DFT results

At the r2SCAN level, Ta substituting for Rh at the Σ3 (112)[1-10] symmetric tilt grain boundary in RhAl with the CsCl structure (one solute atom per 0.87 nm²) (remark: not checked against measurements) shows a solute segregation energy to the energetically preferred site from a substitutional site in bulk RhAl (negative if bound) of -1.19 eV. According to LAK + Boltzmann transport with a constant relaxation time, CsC8 (P6/mmm) (r2SCAN structure) (remark: the same calculation in r2SCAN missed its lab check on Hall coefficients for a constant mean free path; so anisotropic that a polycrystal's value can lie far from the mean) has a normal Hall coefficient at 295 K (low field along a, negative for n-type conduction) of -4.89 ×10⁻¹⁰ m³/C, a normal Hall coefficient at 295 K in a weak magnetic field parallel to c (negative for n-type conduction) of 2.35 ×10⁻¹⁰ m³/C and an ordinary ⟨R_H⟩ (295 K, B → 0, orientation average) of -2.48 ×10⁻¹⁰ m³/C. At the DD-RSH-CAM level, a nitrogen-on-oxygen substitution (N(O)) in YAG (Al5Y3O12) (Ia-3d) (remark: a further charge may be stable; this method missed its lab check) shows a lowest stable charge state of -1 e. At the ωB97M-V/C-PCM//B3LYP-D4 level, aqueous Si–O bond cleavage by H2O, assisted by HF, in the low-k organosilicate model cluster Si(OSiH3)2(CH3)-OSiH3 (3 further explicit waters, etchant at 1 mol/L, direct path with no adduct) (remark: this method missed its lab check; the change with temperature is unreliable) shows a log10 of the per-bond transition state theory rate in s⁻¹ at 80 °C in 1 M etchant of -5.9. At the LAK on r2SCAN geometries level, a Ga atom (bonded to 5 O; 3.89 Å from the defect) at an O vacancy holding one H (charge -1; as H on metal; the missing O was bonded to 1 In and 3 Zn; nearest metals In at 1.4 Å, Zn at 2.2 Å, Zn at 2.4 Å, Zn at 3.0 Å and In at 3.2 Å) in amorphous InGaZnO4 (remark: such values missed their lab check; a learned potential made the glass; metals trap two of the electrons, and in HSE06 such forms are almost never as stable as charge +1; includes a lasting rearrangement of the glass) shows a ⁷¹Ga quadrupole coupling C_Q (eQV_zz/h) of 9.9 MHz. According to HISS, a Si dangling bond (backed by two C and one N) near the interface of nitrided SiO2 on 4H-SiC(11-20) (0.6 Å into the 4H-SiC from interface 1, total charge 0, reaction: Si-H + NH3 → Si-NH2 + H2) (remark: one path at one site in one model; not checked against measurements) has a ΔE = E_final − E_initial of -0.62 eV. According to LDA on r2SCAN+rVV10 geometries, Y-for-Al substitution at the (21-30) 180° domain wall of wurtzite-structure AlN (an IDB* with a kink every 2½ cells, whose step moves those kinks, charge 0, one defect per 82 Å² of wall) (remark: not checked against measurements) has a defect–domain-wall binding energy (positive = attractive) of 0.092 eV and an absolute domain-to-domain energy difference of the defect of 0.000 eV. According to transition-state theory on r2SCAN+rVV10, the reaction aniline → C6H6N* + H* (by C-H scission) on RuO2(110) (clean surface) (1.18 nm² cell, gas at 10 Pa) (remark: this method missed its lab check on sticking probabilities; r2SCAN+rVV10's magnetism here may be an artefact; the product can fall back, so it assumes a further step that takes 1 s; with estimated vibrations) has a log10 of the net turnover frequency in s⁻¹ at 150 °C, neglecting competing reactions of 0.7, a log10 of the net turnover frequency in s⁻¹ at 250 °C, neglecting competing reactions of 0.6, a log10 of the net turnover frequency in s⁻¹ at 350 °C, neglecting competing reactions of 0.5 and a log10 of the net turnover frequency in s⁻¹ at 450 °C, neglecting competing reactions of 0.5. At the a mean-field microkinetic model on r2SCAN+rVV10//rev-vdW-DF2 (worse than guessing on published processes) level, Ru deposition on an Ru(0001) substrate by thermal ALD with sequential exposures to RuO4 and then CO (doses: 10 Pa for 2 s then 100 Pa for 10 s, with 5 s purges) (remark: this model missed its lab check; self-limited growth) shows a net growth per cycle (GPC) of Ru at 100 °C of 4.0 atoms/nm², a net growth per cycle (GPC) of Ru at 200 °C of 3.5 atoms/nm², a net growth per cycle (GPC) of Ru at 300 °C of 3.6 atoms/nm² and a net growth per cycle (GPC) of Ru at 400 °C of 3.9 atoms/nm². According to ωB97M(2)//PBE0-D3(BJ), the gas-phase reaction SiMe(OMe)3 → SiMe(OMe)2 + OMe (remark: not checked against measurements) has a bond strength as the dissociation enthalpy at T = 298 K of 513.0 kJ/mol. According to HSE06 on r2SCAN+rVV10 geometries, a free-standing (100) film of 6 cation layers cut from brookite (Pbca) TiO2 (indexed on a 9.2 × 5.4 × 5.1 Å cell, at +2% biaxial strain, bare) (remark: not checked against measurements; these methods wrongly put other TiO2 phases below rutile) has an energy relative to the bulk rutile (P42/mnm) phase without strain of 230.1 meV per cation and an energy of the equally strained crystal that it was cut from relative to the bulk rutile (P42/mnm) phase without strain of -14.2 meV per cation. At the r2SCAN level, the complex formed by a hafnium-on-indium substitution and interstitial oxygen (Hf(In)–O(i)) in bixbyite In2O3 (charge +1, C1 symmetry, atom: the defect's O, with 1 O, 1 Hf and 1 In as neighbours) shows an on-site IFC along the stiffest principal axis (rest of the lattice fixed) of 30.1 eV/Å², a middle eigenvalue of the on-site force-constant matrix with all other atoms held fixed of 16.3 eV/Å² and an on-site IFC (softest axis, other atoms fixed) of 3.60 eV/Å². According to r2SCAN+rVV10, the etch step *AlCl2 + *Cl → AlCl3(g) (the Al is an adatom, and takes Cl from the terrace) on RuAl(110) with 1.0 Cl per nm² on the terrace (1.00 nm² cell) (remark: not checked against measurements; r2SCAN+rVV10's magnetism here may be an artefact) has an activation energy of 0.21 eV, an energy barrier of the back reaction from the adsorbed products of 0.10 eV and an effective barrier including desorption, defined as the largest rise from any state to a later state of 2.67 eV. According to HSE06 on r2SCAN geometries, an O atom (bonded to 1 Ga and 3 Zn; 2.97 Å from the defect) at an O vacancy holding one H (charge -1; as H on metal; the missing O was bonded to 2 Ga and 1 Zn; nearest metals Ga at 1.8 Å, Zn at 1.9 Å, Ga at 2.7 Å, Ga at 3.1 Å and Ga at 3.4 Å) in amorphous InGaZnO_x (In/Ga/Zn molar ratio 1/1/4) (remark: such values missed their lab check; a learned potential made the glass; it may ionize in a larger cell; metals trap two of the electrons, and in HSE06 such forms are almost never as stable as charge +1) has a ¹⁷O quadrupolar coupling constant C_Q of -2.76 MHz. According to r2SCAN+rVV10, the reaction HfCl3* + F* → Hf vacancy + HfFCl3(g) at a top Hf atom (originally bonded to 6 F) on amorphous HfOF2 (a-HfOF2) (1.39 nm² cell) (remark: not checked against measurements; one site of one small amorphous model) has an etch product desorption energy of 2.82 eV. At the PBE0-D3(BJ)//ωB97X-D3(BJ) level, the abstraction SiH2Cl2(g) + H(g) → SiH2Cl(g) + HCl(g) shows an enthalpy of reaction at 298 K of 30.3 kJ/mol. At the r2SCAN-D4//ωB97X-D3(BJ) level, cleavage of the SiCl(OSiH3)–Cl bond in gas-phase SiCl2(OSiH3) (remark: not checked against measurements) shows a ΔE_diss(0 K) of 3.09 eV. At the r2SCAN-D4/SMD//B3LYP-D4 level, the aqueous wet-etch step in which two HF together break the Ga-N bond of the GaN model Ga(OH)2(H2O)-NHGa(OH)2(H2O) (3 further explicit waters, etchant at 1 mol/L, its parts already together, a path on which the metal first binds the new group) (remark: this method missed its lab check; no saddle was found, so a constrained structure stands in for it; includes the metal's uptake of water; the metal may hold too few waters; forms with a further bridge, which can be much lower, were left out) shows a Gibbs energy of the third activated complex (breaking of the Ga-N bond and transfer of H) minus that of the separated reactants at 25 °C of 0.1 kJ/mol. At the DD-PBE0 on HSE06 geometries level, the titanium interstitial (Ti(i)) in diamond cubic Si (charge +2, spin 1, about C3v symmetry, nucleus: Si with 4 Si at 2.35 to 2.36 Å, 5.95 Å from the atom with the most spin, mean of 3 alike) shows an integrated spin magnetization in the atom's Voronoi volume of 0.003 electrons. At the r2SCAN+rVV10 level, one Pd atom on free-standing monolayer 1T-PtS2 with one S vacancy in the upper face (at the transition state for passing through) shows an out-of-plane position relative to the sheet center plane of 1.18 Å, a Bader charge of Pd of 0.19 e, a m_Hirshfeld(Pd) of 0.00 μ_B, a total spin moment of the cell of 0 μ_B, a r_min(Pd–Pt) of 2.54 Å and a sheet distortion energy (E_dist) of 3.29 eV. According to r2SCAN ΔSCF, an O atom (neighbours Ga at 1.81 Å (which has 4 O), Ga at 1.96 Å (5 O), Ga at 2.07 Å (4 O); 2.69 Å from the defect) at interstitial H (charge -1; as H on metal; nearest metals Ga at 1.5 Å, Ga at 2.9 Å, Ga at 2.9 Å, Ga at 3.0 Å and Ga at 3.3 Å) in am-Ga2O3 (remark: not checked against measurements; a learned potential made the glass; usually not the lowest form at this charge; without the cell's charged background, about 0.2 eV higher per unit of positive charge) has a core-electron binding energy shift ΔCEBE of O 1s from the O mean in the defect-free film of -0.79 eV. According to rev-vdW-DF2//r2SCAN+rVV10, the reaction HCl(g) → Cl(surface) + 1/2 H2(g) on initially bare InP(110), after adsorbing 5.4 Cl per nm² (1.47 nm² cell) (remark: r2SCAN+rVV10 missed its lab check on metals; a rebuilt layer, which a real surface needn't reach) has an avg. reaction energy, zero to current coverage of -0.94 eV. At the harmonic transition-state theory on RPBE//rev-vdW-DF2 level, the Rh(CH2CHCH2)2(CH2CCH2)* → Rh(CH2CHCH2)2* + CH2CCH2* reaction on silicon-terminated MnP-type RhSi(011) (axes b < a < c) shows a log10 of the rate constant of the forward reaction in s⁻¹ at 200 °C of 4.4, a log10 of the rate constant of the forward reaction in s⁻¹ at 300 °C of 5.8, a log10 of the rate constant of the forward reaction in s⁻¹ at 400 °C of 6.8 and a base-10 logarithm of the per-site reverse rate constant in s⁻¹ at 300 °C and unit coverages of 0.1. According to ωB97M-V/SMD//B3LYP-D4, GeH(GeH3)2-OH dissolved in water (before any attack on the bond shown by the dash) has a Wiberg bond index of the Ge–O bond to the leaving group of 0.73, an IAO net charge q(Ge) of the central atom of 0.59 e, an IAO-derived partial atomic charge on the O being displaced of -0.89 e, a highest occupied orbital eigenvalue ε_H of -9.004 eV and a lowest unoccupied MO energy (orbital may be spatially diffuse) of 1.026 eV.